First-principles data

Crystal, Symmetry, System, Method, Result
Ca3 Ni2 O6, R-3c, -, r2SCAN+U+rVV10, shear modulus μ 85 GPa; elastic modulus 214 GPa
Hf1 O1 Se1, P213, -, hybrid DFT (HSE06), theoretical VBM–CBM gap 3.38 eV
Mg7 Sc1, P-43m, -, DFT (r2SCAN), theoretical VBM–CBM gap 0.00 eV
Co1 Ni3 O6, Ia-3, -, DFT (r2SCAN), shear modulus μ 104 GPa; elastic modulus 270 GPa
AgAl(NH3)F4, P21, -, hybrid DFT (HSE06), theoretical VBM–CBM gap 4.31 eV
Ge2 Mn1 O6, Pbcn, (010) face, DFT (r2SCAN), surface formation energy 1.62 J/m^2
Cs1 Cu1 S2 Se1 Ti1, Pnma, -, r2SCAN+rVV10, magnetic moment 0.00 μB/atom
CsZr3N4, R-3m, -, r2SCAN+rVV10, shear modulus μ 91 GPa; elastic modulus 229 GPa